Simulation summary

Q: What does optB88-vdW give for WPtS4 [P-6m2] (P = 1.5 GPa)?
A: The calculated Eg is 0.00 eV.